{"formula": "surface reaction CHCHCHCHCHO_ads → CHCCHCHCHO_ads + H_ads on single-crystal Mo(110)", "xc": "harmonic transition-state theory on RPBE//rev-vdW-DF2", "log10 k_fwd (s⁻¹) at 200 °C": 10.9, "log10 k_fwd (s⁻¹) at 300 °C": 11.4, "log10 k_fwd (s⁻¹) at 400 °C": 11.7, "log10 of the reverse rate constant in s⁻¹ at 300 °C, per site at unit coverages": 4.2}
{"formula": "SiH4(ads) → SiH3(ads) + H(ads) on MoSi2(112) (tetragonal, Si termination, F precoverage 14.5 nm⁻²)", "case": "A = 1.24 nm²", "xc": "harmonic transition-state theory on r2SCAN+rVV10//rev-vdW-DF2", "remark": "the same calculation in rev-vdW-DF2 missed its lab check on clean surfaces' barriers; the surface itself rearranges; the layer has a lower arrangement that the search missed; the barrier may be too high, as the path starts above the reactants' lowest state; the saddle has no imaginary mode on a rigid slab; the layer rearranges into a higher form than its reference, and a lower one may exist; may include a further rebuilding of the surface", "log10 k_fwd (s⁻¹) at 200 °C": -1.4, "log10 k_fwd (s⁻¹) at 300 °C": 0.7, "log10 k_fwd (s⁻¹) at 400 °C": 2.2}
{"formula": "cyclo[CH2CH2CH2CH2CHCH]* → cyclo[CH2CH2CH2CHCHCH]* + H* on the Al-terminated (110) surface of Al3Ti", "xc": "harmonic transition-state theory on RPBE//rev-vdW-DF2", "remark": "the reactant is unbound in this method, so this means little", "log10 k_fwd (s⁻¹) at 200 °C": -0.9, "log10 k_fwd (s⁻¹) at 300 °C": 1.4, "log10 k_fwd (s⁻¹) at 400 °C": 3.0}
{"formula": "CHCCH* → CHC* + CH* on N/Ti-terminated TiN(100)", "xc": "harmonic transition-state theory on optB88-vdW//rev-vdW-DF2", "remark": "the same calculation in rev-vdW-DF2 missed its lab check on barriers", "log10 k_fwd (s⁻¹) at 200 °C": -9.4, "log10 k_fwd (s⁻¹) at 300 °C": -5.5, "log10 k_fwd (s⁻¹) at 400 °C": -2.7, "log10 of the reverse rate constant in s⁻¹ at 300 °C, per site at unit coverages": 4.9}